DFT results

compound	symmetry	system	functional	mean atomic volume [A^3/atom]
ordered Ga₀.₅Al₀.₅	#166	+3% (101̄0) biaxial strain	MACE-MPA-0 (machine-learned potential)	17.7